non-SCC DFTB (tight binding) predicts that SiO2 [P21/c] (-0.75% biaxial strain in the (100) plane) has an energy difference ΔE with respect to the unstrained lattice of -0.041 meV per atom and a mean in-plane stress (negative in compression) of -0.170 GPa.